{"compound": "reaction Ru(CH3C(CH)CHC(CH2)CH3)(dmpd)* → Ru(dmpd)* + CH3C(CH)CHC(CH2)CH3* on Ru(0001)", "system": "dmpd: 2,4-dimethylpentadienyl", "method": "rev-vdW-DF2", "remark": "this method missed its lab check", "activation barrier from the adsorbed reactant [eV]": 0.51}
{"compound": "the reaction CH2CH* → CH2C* + H* on N/Ti-terminated TiN(100)", "method": "RPBE//rev-vdW-DF2", "activation barrier from the adsorbed reactant [eV]": 1.61}
{"compound": "Hf(HI)(NH)* fragmentation step giving Hf(NH)* + HI* on a HfN(100) slab with an Hf/N mixed termination", "method": "optB88-vdW//rev-vdW-DF2", "remark": "the same calculation in rev-vdW-DF2 missed its lab check; the program warned about an electronic state; freeing the products takes more than this barrier; a reactant or product has no intact minimum; further bonds break past the saddle", "activation barrier from the adsorbed reactant [eV]": 0.38}
{"compound": "reaction Zn(N(CH3)2)(C2H5)* → Zn(N(CH3)2)* + C2H5* on Mo(110)", "method": "r2SCAN+rVV10//rev-vdW-DF2", "remark": "the same calculation in rev-vdW-DF2 missed its lab check", "activation barrier from the adsorbed reactant [eV]": 0.23, "energy of the transition state relative to the gas-phase reactant [eV]": -2.75}
{"compound": "the reaction Ta((CH3)3CN)(NH)* → Ta(NH)* + (CH3)3CN* on N-terminated ε-TaN(10-11)", "method": "rev-vdW-DF2", "remark": "this method missed its lab check; the saddle has no imaginary mode on a rigid slab", "activation barrier from the adsorbed reactant [eV]": 1.29}
{"compound": "N₂H₄* → NH₂NH* + H* on the Mo/N-terminated β-Mo₂N(001) surface", "method": "r2SCAN+rVV10//rev-vdW-DF2", "remark": "the same calculation in rev-vdW-DF2 missed its lab check", "activation barrier from the adsorbed reactant [eV]": 0.61, "energy of the transition state relative to the gas-phase reactant [eV]": -1.30}
{"compound": "dissociation of adsorbed PF₃ into PF₂* and F* on Si-terminated t-MoSi₂(112) (tetragonal)", "method": "RPBE//rev-vdW-DF2", "remark": "the reactant is unbound in this method, so this means little", "activation barrier from the adsorbed reactant [eV]": 0.04}
{"compound": "CH₃NH(a) → CH₃N(a) + H(a) on NiSi(111)-Ni/Si", "method": "optB88-vdW//rev-vdW-DF2", "remark": "the same calculation in rev-vdW-DF2 missed its lab check", "activation barrier from the adsorbed reactant [eV]": 0.78}